Computed values

* Al₂Ga₃InP₆ in C2, (100) slab, 11.7 Å film: HSE IP 5.94 eV
* Co₁₂Mo₂TaTi in P6̄m2, neutral Ta on the Mo site (Ta_Mo), 48-atom cell, from the pure elements: GGA-PBEsol defect formation enthalpy ΔH_f -0.62 eV
* Pb₇S₃Se₄ in Cm, substitutional Te on the Se site (Te_Se) (site 1 of 4), 1 in 12: HSE (remark: doubtful: it includes the strain energy of another functional's geometry) ΔE_sub 0.45 eV
* Sc5Ir4Ga in P4/mmm, neutral Ga-on-Ir antisite (site 1 of 2), 40-atom cell, from the pure elements: optB88-vdW (remark: doubtful: it includes the strain energy of another functional's geometry) defect formation enthalpy ΔH_f 1.08 eV